We ran r²SCAN+D4 on monoclinic PtIBr (P2_1/c) and found that its D_calc is 7.36 g/cm^3 and its ΔE vs. competing phases is 14 meV/atom.
We ran r²SCAN on monoclinic Na3NCl6 (C2/m) and found that its D_calc is 2.03 g/cm^3 and its E_coh per atom is 2.83 eV/atom.